With ωB97X-D3(BJ), we obtain for gaseous Ni(OH)(iPr-amd) (name: (N,N'-diisopropylacetamidinato)(hydroxo)nickel) a Hirshfeld charge of the nickel atom of 0.38 e, a Hirshfeld charge on the OH ligand of -0.29 e, a Hirshfeld charge on the N,N'-di(propan-2-yl)ethanimidamidato ligand of -0.09 e, a Hirshfeld spin population on the Ni atom of 1.64, a Hirshfeld spin density on the hydroxide ligand of 0.17 and a Hirshfeld spin population on the N,N'-diisopropylacetamidinato ligand of 0.19.